AuAg3In2 in P-6m2, at 2 GPa
functional: DFT (PBE)
DOS near EF (about ±0.2 eV): 0.222 states/eV per atom

orthorhombic perovskite scandium chromite
functional: PBE+U
formation energy per atom: -3.13 eV atom⁻¹